Calculated properties

| Crystal | Space group | Case | Functional | Remark | Theoretical band gap Eg [eV] |
|---|---|---|---|---|---|
| In3Ga2As5 | C2 | +2.4% biaxial strain in the (100) plane | r²SCAN+D4 | doubtful: the gap is so narrow that the bands may be crossed or inverted | 0.03 |
| Cu4PdSr | P-6m2, hexagonal | (0001) biaxial strain, ε = +0.75% | N12 | - | 0.00 |